Computed values

Co₃NiSi₈ (#12), uniaxial strain ε = -1.2% along [001]; PBE; density of states within about 0.4 eV of the Fermi level 0.279 states/eV per atom; energy relative to the unstrained cell 1.120 meV/atom; uniaxial stress, positive in tension -2.317 GPa
cubic diamond (C), shear strain of +1.8% between the [110] and [001] directions; PET-OMat-S (machine-learned potential); energy relative to the unstrained cell 3.183 meV/atom; shear stress 9.856 GPa